Calculated properties

formula & functional & result \\
\hline
polar HfO$_{2}$ with a vacant four-coordinated site next to titanium and magnesium at a relative chemical potential Δμ(O) of −4.5 eV & DFT-HSE06 & energy depth of the first captured electron 2.40 eV; correlation energy (U) 0.949 eV; BE 1.98 eV \\
neighboring F–Ti pair in Y$_{2}$O$_{3}$ with F in fourfold coordination at Δμ(O) = −4.5 eV & DFT-HSE06 & energy depth of the first captured electron 2.28 eV; first-electron relaxation energy 1.29 eV; BE -0.0794 eV \\